## O dangling bond (backed by two Al) near the interface of amorphous Al2O3 on monolayer MoS2, 2.0 Å into the amorphous Al2O3 from interface 2
r2SCAN+rVV10 results
remark: one site in one model; the same calculation in HSE06 missed its lab check
E_t − E_V (0/-1, ML MoS2): 0.33 eV

## O vacancy near the interface of amorphous HfO2 on single-layer MoS2, 1.1 Å into the amorphous HfO2 from interface 1
TASK results
remark: one site in one model; one charge is only metastable; the defect moves or rebonds away from this site; a lower structure may be missing; the same calculation in HSE06 missed its lab check
E_t − E_V (+2/0, ML MoS2): 2.93 eV

## S vacancy with added 2 F near the interface of amorphous SiO2 on monolayer MoS2, 1.5 Å into the monolayer MoS2 from interface 1
HISS results
remark: one site in one model; one charge is only metastable; a nearby site is lower; a lower state of another sort isn't counted; the same calculation in HSE06 missed its lab check
E_t − E_V (+1/0, ML MoS2): -0.08 eV